| Crystal | System | Method | Remark | Result |
|---|---|---|---|---|
| low-cristobalite SiO₂ (101) facet terminated by single silanols at 4.9/nm² | Al atom (bonded to 3 N, and to O of the surface) of intact adsorbed Al(NEt2)3, coverage = 0.61/nm2 | HSE06 ΔSCF on r2SCAN+rVV10 geometries | not checked against measurements; at best metastable, as a reacted form is lower | core-level Al 2p3/2 binding-energy shift (relative to Al bonded to 3 N in gaseous Al(NEt2)3) 0.52 eV |
| Si-C bond rupture in the SiF₃-CH₂Cl model cluster by OH⁻(aq), representing a pristine or plasma-processed low-k film | associative pathway, 3 additional explicit waters, etchant concentration 1 mol/L | ωB97M-V/SMD//B3LYP-D4 | this method missed its lab check; no saddle was found, so a constrained structure stands in for it | Eel(TS1) − Eel(separated reactants) for Si–O bond formation with H transfer -21.9 kJ/mol |
| interstitial O in amorphous In-Zn oxide (In:Zn = 5:1) | at a site where it rests at charge 0 as a peroxide ion, with O bonded to In at 2.13 Å, In at 2.21 Å, and O bonded to In at 2.14 Å, In at 2.33 Å, In at 2.63 Å | HSE | a learned potential made the glass; not checked against measurements, and a related check on crystals missed; a single hole may be bound too weakly; one site in one model; includes a lasting rearrangement of the glass | trap depth Ec − Et (−/0) -0.10 eV |
| adsorbate-free Al (111) facet | Al atom (in C2H6Al; bonded to 2 C, and to 2 Al of the surface) of the adsorbed product of the step AlHMe2 → AlMe2* + H*, coverage = 0.91/nm2 | r2SCAN on r2SCAN+rVV10 geometries | the product may have lower forms | Q_Bader of Al (ground state) 1.62 e; Bader atomic charge q(Al) in the core-hole final state, hole charge counted 0.55 e; Bader electron gain ΔN of the adsorbate in response to core ionization (overestimates the transferred charge) 1.74 |
| EtOH adsorbed on hydroxylated tetragonal SrTiO3(001), SrO-ended, with 3.3 OH that bridge two Sr and 3.3 lattice OH per nm² | coverage 0.83 per nm², intact | rev-vdW-DF2//r2SCAN+rVV10 | not checked against measurements; the real surface's reconstruction is left out; the surface is metastable, as it has a lower form; at best metastable, as a reacted form is lower in r2SCAN+rVV10 | Ead (negative values indicate attraction to the surface) -0.99 eV |
| gas-phase reaction Ir(C5Me5)(CO)2 → Ir(CO)2 + C5Me5 | - | a collision-limit estimate on CCSD(T)//PBE0-D3(BJ) | not checked against measurements; spin-orbit coupling is treated only roughly | upper bound on log10(k∞/s⁻¹) at 200 °C -25.1; upper bound on log10(k∞/s⁻¹) at 300 °C -17.4; upper bound on log10(k∞/s⁻¹) at 400 °C -12.0 |
| Sn-doped GaN (P63mc, 1.39% of N sites substituted, 6.1×10²⁰ cm⁻³) | neutral dopants on a regular lattice, r2SCAN cell of the dopant-free crystal, SOC off | TASK on r2SCAN geometries | not checked against measurements | calculated mean energy of the 2nd-lowest spin-minority impurity band within the band gap above the VB edge 1.76 eV; calculated lower edge of the second-lowest minority-spin impurity band in the band gap relative to the VBM 1.69 eV; calculated E_top − E_VBM of the second-lowest minority-spin impurity band in the gap 1.82 eV; filling of the second-lowest minority-spin dopant-induced band in the gap 50 %; Sn share of the second-lowest minority-spin impurity band in the gap 36 %; site-projected weight on the neighbors of Sn (second in-gap impurity band from the bottom, minority spin) 24 % |
| β-Si₃N₄ (101̄0), starting from the bare surface, with 3 O in place of 2 N at 3.0 per nm² | recoil ejection of Si from the surface, Si given momentum along the outward surface normal, 2 Si-N and 2 Si-O bonds to the rest of the surface, Δz = 0.88 Å below the highest atom, 1.32 nm² cell, 0 K | r2SCAN molecular dynamics | not checked against measurements; it probably has to squeeze past another atom; from the kinematics of one elastic head-on hit from behind, so not a sputtering threshold | min. He ion impact energy for threshold recoil 47.8 eV; min. Ne ion impact energy for threshold recoil 21.4 eV; min. Ar ion impact energy for threshold recoil 21.5 eV; min. Kr ion impact energy for threshold recoil 27.7 eV; min. Xe ion impact energy for threshold recoil 35.9 eV; threshold electron energy for knock-on ejection 220 keV |